First-principles data

Sc₁₅RhMo₈O₄₈ (No. 42) by DFT-r2SCAN => incompressibility 198 GPa
NiRhSn₄ (No. 97) by DFT-r2SCAN => net magnetic moment μ 0.0 μB per atom